{"compound": "IrYSr3O6", "space_group": "R-3c", "system": "at 600 K", "method": "r²SCAN", "lattice contribution to the thermal conductivity parallel to a [W/(m·K)]": 2.3, "lattice contribution to the b-axis thermal conductivity [W/(m·K)]": 2.3, "phonon thermal conductivity parallel to c [W/(m·K)]": 3.9}
{"compound": "Al2Cu2TeS3", "space_group": "C2", "system": "at 600 K", "method": "r²SCAN", "lattice contribution to the thermal conductivity parallel to a [W/(m·K)]": 2.9, "lattice contribution to the b-axis thermal conductivity [W/(m·K)]": 2.3, "phonon thermal conductivity parallel to c [W/(m·K)]": 2.7}